Simulation summary

At the vdW-DF2 level, the (1 0 0) face of SnAg2CaS4 (I-42m) (15.3 Å thin film) shows an EA of 4.9 eV.
According to MACE-MPA-0 (machine-learned potential), Zr2Zn3 (Cmcm) (remark: without LO-TO splitting) has a maximum zone-center phonon frequency (no LO-TO splitting) of 230 cm-1.
At the HSE06 hybrid DFT level, the (11-20) face of LaCaAsSe (R3m) (8.6 Å thin film) shows a valence band maximum below the vacuum level of 4.2 eV.
According to DFT-LDA, a neutral vacant La site (Va_{La}) (next to 2 In and 10 La) in InLa7 (Fm-3m) (supercell of 32 atoms, under lanthanum-rich conditions) (remark: doubtful: it includes the strain energy of another functional's geometry) has an energy of formation of 1.9 eV.
According to DFT (PBEsol), Al replacing Cd (Al_{Cd}) (next to 1 Se and 3 Te) in ZnCd3SeTe3 (Pmm2) (substituted fraction x = 1/12) has a computed widest DOS gap near the Fermi level EF of 0.588 eV and a computed HOMO-LUMO gap of 0.000 eV.
According to r2SCAN+D3(BJ)-ATM, Li3K2CsSe3O12 (Imm2) has a direction-averaged optical dielectric constant of 2.224 and a n_avg (long-wavelength limit, mean over directions) of 1.491.
According to SCAN+rVV10, Cl replacing O (Cl_{O}) (3-fold site) in Ta2Sr2O7 (C2/m) (substituted fraction x = 1/21) has a cell spin magnetic moment of 1.001 μ_B.
According to PBEsol+DMFT, Ti replacing Mn (Ti_{Mn}) (8-fold site) in Fe5MnGe3 (P-31m) (substituted fraction x = 1/4) has a highest long-lived on-site d-electron moment in the paramagnetic (PM) phase of 2.820 μ_B and a largest instantaneous d-shell magnetic moment of 3.131 μ_B.
At the optB86b-vdW level, Ag2MgTeSe4 (Imma) shows a D(E) averaged from about 0.4 eV below to about 0.4 eV above EF of 0.347 states/eV per atom.
At the HSE06 hybrid DFT level, Pt9Cu3B5 (P-62m) shows a D(E) averaged from about 0.4 eV below to about 0.4 eV above EF of 0.185 states/eV per atom.
At the r2SCAN meta-GGA level, the (001) surface of In2HfCl2Br4 (C2/m) (11.9 Å film) shows a valence band maximum below the vacuum level of 6.6 eV.
At the r2SCAN meta-GGA level, the (100) surface of BaAg2BSe4 (I-42m) (6.8 Å film) shows a D(E) averaged from about 0.2 eV below to about 0.2 eV above EF of 0.416 states/eV per atom.
At the HSE06 hybrid DFT level, a neutral Sr vacancy in Sr3Ta4O12 (Im-3) (38-atom cell, from the pure elements) (remark: doubtful: it includes the strain energy of another functional's geometry) shows an energy of formation of 1.8 eV.
At the mBEEF level, TaNb3Zn4 (I4mm) shows a D(E) averaged from about 0.4 eV below to about 0.4 eV above EF of 0.789 states/eV per atom and a ΔH_mix relative to TaZn (P4/nmm) and NbZn (P4/nmm) of -0.125 meV/atom.
According to N12, P substituting for Se (site 3 of 3) in Cd2Hg3Se3Te2 (Cm) (1 in 9) has a computed HOMO-LUMO gap of 0.000 eV.
At the DFT (PBEsol) level, a neutral vacant Ru site (Va_{Ru}) (site 3 of 3) in Al6CoRu5 (P4/mmm) (24-atom supercell, referenced to the pure elements) shows an energy of formation of 1.4 eV.
At the r2SCAN meta-GGA level, a neutral vacant Si site (Va_{Si}) (4-fold site) in Pt4Y2GeSi3 (P-4m2) (30-atom supercell) shows a D(E) averaged from about 0.4 eV below to about 0.4 eV above EF of 0.446 states/eV per atom.
At the HSEsol level, an ultrathin sheet of InScS3 (P21/m) (2-layer slab) shows a computed electronic band gap of 2.9 eV.
According to DFT-LDA, the (10-10) face of AlTaTi (P63/mmc) (3.9 Å thin film) has a D(E) averaged from about 0.2 eV below to about 0.2 eV above EF of 1.299 states/eV per atom.
At the HSE06 hybrid DFT level, FePd4Co3Pt (Cm) (remark: doubtful: it includes the strain energy of another functional's geometry) shows a ΔEf of -0.3 eV/atom.
According to DFT (PBEsol), a (100)-oriented slab of La3B2N4 (~7 Å thick, outermost La replaced by Ce) has a D(E) averaged from about 0.2 eV below to about 0.2 eV above EF of 0.707 states/eV per atom, a DOS spin polarization near EF of 51.53 % and a maximum site-projected spin moment of 0.279 μ_B.
At the HSE06 hybrid DFT level, Sc replacing Sr (Sc_{Sr}) in Ca5Sr2Ba5 (C2/m) (substituted fraction x = 1/6) shows a substitution energy E_sub of 1.3 eV.
According to r2SCAN meta-GGA, Mg3SrBa4Si4 (Pm) has a shear modulus (VRH average) of 17.28 GPa, a Hill-averaged Young's modulus of 43.55 GPa, a ΔH_mix relative to BaSrSi (Pnma) and BaMgSi (Pnma) of 22.19 meV/atom, a Hill-averaged Poisson ratio of 0.260, a longitudinal wave speed cL in a polycrystal of 3.754 km s⁻¹ and a transverse sound velocity vt of the polycrystalline aggregate of 2.138 km s⁻¹.
According to DFT (PBEsol), the (11-20) face of La2Cu2GeSn (P-6m2) (8.8 Å thin film) (remark: doubtful) has a D(E) averaged from about 0.2 eV below to about 0.2 eV above EF of 0.512 states/eV per atom.